Ca2FeSbO6 (P21/c), neutral Fe vacancy, 40-atom cell; BLYP (remark: not the ground state); net spin magnetisation per cell: 12 μB; maximum local spin moment: 3.883 μB
Sr3Ga3N5 (P-1, no. 2), point defect V_Ga^{0} (site 1 of 3), simulation box of 44 atoms; r2SCAN+D3(BJ); net spin magnetisation per cell: 3 μB; maximum local spin moment: 0.686 μB
K2LiGaF6 (Fm-3m, no. 225), point defect Ge_Ga, 1 out of 4; DFT (PBEsol); net spin magnetisation per cell: 1 μB; maximum local spin moment: 0.290 μB
γ-InSe (R3m, no. 160), point defect Pt_In (site 2 of 2), 1 out of 14; rVV10; net spin magnetisation per cell: 1 μB; maximum local spin moment: 0.352 μB
Ga2S2Te (I41md), Br substituting for Te, 1 in 6; r2SCAN+D3(BJ); net spin magnetisation per cell: 1 μB; maximum local spin moment: 0.136 μB
NaI3O8 (P-4, no. 81), point defect P_O (site 4 of 4), doped with 6.25% phosphorus; DFT (PBEsol); net spin magnetisation per cell: 1 μB; maximum local spin moment: 0.532 μB
Cs5AuAs2 (R-3m, no. 166), point defect Ni_Au, 1 out of 4; r2SCAN meta-GGA; net spin magnetisation per cell: 1 μB; maximum local spin moment: 0.763 μB
CaPd3Ti4O12 (Im-3, no. 204), vanadium replacing Ti, 1 out of 8; r2SCAN-L; net spin magnetisation per cell: 0.999 μB; maximum local spin moment: 0.883 μB
MgS (P42/mnm, no. 136), point defect P_S, 1 out of 16; LMBJ; net spin magnetisation per cell: 1 μB; maximum local spin moment: 0.349 μB
Ba4O3 (P-43m), P substituting for O, 1 in 12; HSE06 hybrid DFT (remark: doubtful: the k-mesh, or the interpolation on it, may be too coarse); net spin magnetisation per cell: 0.250 μB; maximum local spin moment: 0.010 μB
ordered In0.5Ga0.5S0.5Se0.5, point defect Pb_Ga in a sheet, 1 out of 9; SOGGA (remark: doubtful); net spin magnetisation per cell: 0.500 μB; maximum local spin moment: 0.069 μB
Sr3Sc4O9 (R3), K substituting for Sr (site 3 of 3), 1 in 6; r2SCAN meta-GGA; net spin magnetisation per cell: 1 μB; maximum local spin moment: 0.238 μB